| compound | space group | case | method | result |
|---|---|---|---|---|
| antiperovskite Co<sub>3</sub>MgC | - | - | MACE-MPA-0 (machine-learned potential) | lowest zone-centre optic mode frequency (negative when imaginary) 128.7 cm⁻¹ |
| yttrium scandium aluminum oxide Y<sub>2</sub>ScAlO<sub>6</sub> | R-3, #148 | on the lattice of La2ScAlO6 | HSE06+BSE | lowest direct exciton binding energy 0.761 eV; optical gap (lowest bright exciton) 5.306 eV; n at 589 nm including e–h interaction 2.063 |